Simulation summary

Within ωB97M-V//ωB97X-D3(BJ), the gas-phase dissociative electron attachment e⁻ + PdH → Pd⁻ + H (remark: not checked against measurements) is found to have a thermochemical reaction threshold ΔE(0 K) of 1.94 eV.